Computed values

rev-vdW-DF2 gives the band of the symmetric Si-Cl stretch of Cl bonded to Si (one mode per cell) at the reacting site after the step O-SiMe3* + Si2Cl6 → O-Si(SiCl3)Cl2* + SiMe3Cl (earlier: SiMe3(NMe2) binds at O-H and loses NMe2 as HNMe2; SiCl3 = trichlorosilyl) on α-cristobalite SiO2(101) with 4.9 single silanols per nm² (1.6 nm² cell) (remark: the product may have lower forms) a bond length averaged over the stretching bonds of 2.059 Å.